r²SCAN+rVV10 gives HfBaSe3 (P-1) a slope of E_g versus pressure of -171 meV/GPa, a computed derivative of the band gap with respect to ln V of 6.41 eV, a computed direct-gap volume deformation potential a_V of 6.41 eV and a bulk modulus B of 37.4 GPa.

DFT (r2SCAN) gives LaF3 (lanthanum fluoride) (P63/mmc) a slope of E_g versus pressure of 42.5 meV/GPa, a computed derivative of the band gap with respect to ln V of -5.18 eV, a computed direct-gap volume deformation potential a_V of -5.17 eV and a bulk modulus B of 122 GPa. Experimentally, LaF3 (P-3c1) has a bulk modulus of 100 GPa.